Q: What does HSE06 on r2SCAN geometries give for an O atom (bonded to 1 In and 2 Ga; 2.45 Å from the defect) at an O vacancy holding one H (charge -1; as H on metal; the missing O was bonded to 3 In and 1 Ga; nearest metals Ga at 1.5 Å, Zn at 1.9 Å, Ga at 2.2 Å, Zn at 3.2 Å and Ga at 3.3 Å) in InGaZnO4 in the amorphous phase (remark: such values missed their lab check; a learned potential made the glass; metals trap two of the electrons, and in HSE06 such forms are almost never as stable as charge +1)?
A: The ¹⁷O NMR quadrupolar coupling parameter C_Q is 6.52 MHz.